{"formula": "Be7Se2Te5", "sg": "C2", "case": "(30-1) surface", "xc": "DD-RSH-CAM, with the vacuum from r2SCAN", "E_vac − E_CBM (DD-RSH-CAM) [eV]": 2.91, "ionisation potential of the most stable crystal face calculated with DD-RSH-CAM [eV]": 5.96}
{"formula": "calcium tin iodide (CaSnI4)", "sg": "C2/m", "case": "(100) surface", "xc": "DD-RSH-CAM, with the vacuum from r2SCAN+rVV10", "E_vac − E_CBM (DD-RSH-CAM) [eV]": 3.01, "ionisation potential of the most stable crystal face calculated with DD-RSH-CAM [eV]": 6.21}